Calculated properties

Ba2AlSbO6 (space group Fm-3m, No. 225); MACE-MPA-0 (machine-learned potential); longitudinal speed of sound in a polycrystal: 6.203 km/s; transverse speed of sound in a polycrystal: 3.523 km/s; elastic Debye temperature: 493.9 K
MgZrCoIn (space group F-43m, No. 216); SevenNet-0 (machine-learned potential); longitudinal speed of sound in a polycrystal: 4.472 km/s; transverse speed of sound in a polycrystal: 1.530 km/s; elastic Debye temperature: 198.6 K
rock-salt GaP (space group Fm-3m); PET-MAD-S 1.6 (machine-learned potential); longitudinal speed of sound in a polycrystal: 5.837 km/s; transverse speed of sound in a polycrystal: 3.305 km/s; elastic Debye temperature: 428.2 K [lab value: GaP (F-43m): longitudinal speed of sound = 6.32 km/s (298 K), transverse speed of sound = 3.75 km/s; GaP (zincblende, F-43m): Debye temperature = 456 K]
Ti2CrIr2NiGa2 (space group P-4m2); r²SCAN (remark: doubtful); longitudinal speed of sound in a polycrystal: 5.021 km/s; transverse speed of sound in a polycrystal: 2.340 km/s; elastic Debye temperature: 327.3 K
MnCu5Al (space group P4/mmm); r²SCAN (remark: not the ground state); longitudinal speed of sound in a polycrystal: 4.711 km/s; transverse speed of sound in a polycrystal: 2.016 km/s; elastic Debye temperature: 285.1 K
VMo3B4 (space group Cmc2_1, No. 36), Cmc21 order with 50% unlike pairs; GGA-PBEsol; longitudinal speed of sound in a polycrystal: 8.358 km/s; transverse speed of sound in a polycrystal: 4.757 km/s; elastic Debye temperature: 733.4 K
Co7Al (space group Fm-3m, No. 225); MEAM (force field); longitudinal speed of sound in a polycrystal: 6.254 km/s; transverse speed of sound in a polycrystal: 3.049 km/s; elastic Debye temperature: 446.3 K
Al6AsSb5 (space group Pmm2, No. 25); GGA-PBEsol; longitudinal speed of sound in a polycrystal: 4.819 km/s; transverse speed of sound in a polycrystal: 2.696 km/s; elastic Debye temperature: 293.6 K
rock-salt indium nitride; GGA-PBEsol; longitudinal speed of sound in a polycrystal: 6.138 km/s; transverse speed of sound in a polycrystal: 3.514 km/s; elastic Debye temperature: 500.9 K [lab value: InN (P63mc): Debye temperature = 660 K (calorimetric, fit over narrow temperature range, heat capacity Debye fit)]
MoPt3 (space group Pmmm, No. 47); HSE06; longitudinal speed of sound in a polycrystal: 5.042 km/s; transverse speed of sound in a polycrystal: 2.701 km/s; elastic Debye temperature: 364.3 K
Ca2ZnSn (space group Fm-3m); AM05; longitudinal speed of sound in a polycrystal: 4.254 km/s; transverse speed of sound in a polycrystal: 2.606 km/s; elastic Debye temperature: 289.8 K
WIr2Co (space group Amm2, No. 38); GGA-PBEsol; longitudinal speed of sound in a polycrystal: 5.545 km/s; transverse speed of sound in a polycrystal: 3.082 km/s; elastic Debye temperature: 430.1 K